Computed values

Within HSE06, an O atom (bonded to 3 Al at 1.79 to 1.97 Å; 3.6 Å from the defect's centre; 2.5 Å into the amorphous Al2O3 from the interface) at an O vacancy with added 2 H (charge +2; 0.1 Å into the amorphous Al2O3 from the interface) in a stack of a-Al₂O₃/a-InGa₃Zn₂O₈ stack (remark: one small model of the interface; includes a wider rearrangement of the stack) is found to have an O IAO charge (ground state) of -0.89 e.
Within r²SCAN, an O atom (bonded to 1 Ga and 2 Zn; 3.45 Å from the defect) at interstitial H (charge -1; as H on metal; nearest metals Zn at 1.6 Å, Zn at 1.8 Å, Ga at 2.9 Å, Zn at 3.2 Å and Zn at 3.3 Å) in amorphous Ga-Zn oxide (Ga:Zn = 1:1) (remark: such values missed their lab check; a learned potential made the glass; usually not the lowest form at this charge) is found to have a ¹⁷O NMR quadrupolar coupling parameter C_Q of 4.20 MHz and an asymmetry parameter of the nuclear quadrupole interaction of 0.45.
aniline adsorbed on Si(100)-(2×1), with one Br on each dimer atom (coverage 0.85 per nm², intact) was studied in HSE06-D3//r2SCAN+rVV10 (remark: not checked against measurements), where its binding energy to the surface (negative if bound) equals -0.51 eV.
Within DD-PBE0 on HSE06 geometries, the Ag_Zn-Al_Zn complex in ZnO (zinc oxide) (charge +1, spin 1/2, about C1 symmetry, nucleus: O with 3 Zn at 1.95 to 1.97 Å and 1 Ag at 2.10 Å, 2.1 Å from the atom with the most spin) is found to have an isotropic hyperfine interaction with the oxygen-17 nucleus of -20.6 MHz, an anisotropic ¹⁷O hyperfine coupling constant b (A∥ = a + 2b) of -24.5 MHz, a quadrupolar coupling constant χ of oxygen-17 of -2.28 MHz and a net unpaired spin inside the atomic Voronoi polyhedron of 0.145 electrons.
The Sn_Ga-W_In complex in InGaZnO₄ (indium gallium zinc oxide) (P2/m, monoclinic) (with its cations ordered, on the In site with 6 O neighbours at a mean 2.19 Å, net spin 1 μB at charge +3 and 2 μB at charge +2) was studied in DD-r2SCAN (remark: the same atoms are lower as another defect; the pair isn't bound at some charges; such barriers missed their lab check, and real ones can be far lower), where its electron capture barrier from Marcus theory (initial charge state +3) equals 0.02 eV, its classical hole-capture energy barrier from the crossing of the configuration-coordinate curves, initial charge +2 equals 0.98 eV and its non-radiative hole-capture barrier by Marcus theory, starting from charge state +2 equals 0.70 eV.
Within r2SCAN+rVV10, SiH₃(NiPr₂) on clean GaAs(110) (coverage 0.74 per nm², intact) is found to have a net Bader charge of the adsorbate of 0.05 e and a VL shift upon adsorption of -0.74 eV.
Within r2SCAN+rVV10, layered hexagonal (held flat) AlN with Mg on 8.33% of the cation sites and Ti on 8.33% of the cation sites (clamped to the wurtzite phase's (0001) plane at +2% biaxial strain, one quasi-random Al40Mg4Ti4N48 cell) (remark: not checked against measurements) is found to have a relative energy with respect to the wurtzite film of 182.7 meV per formula unit.
A self-supporting film (orientation (100), thickness 2.29 nm) of ZrN (zirconium nitride) (Fm3̄m, cubic) (10 atomic layers, 300 K, current along [011]) was studied in PBEsol + non-self-consistent spin-orbit coupling on rescaled r2SCAN geometries (remark: not checked against measurements), where its ballistic conductance per unit width at E − EF = -0.2 eV equals 28.5 G₀/nm, its ballistic conductance per unit width at E − EF = -0.1 eV equals 29.6 G₀/nm, its ballistic conductance per unit width at E − EF = +0.1 eV equals 31.4 G₀/nm and its ballistic conductance per unit width at E − EF = +0.2 eV equals 32.1 G₀/nm.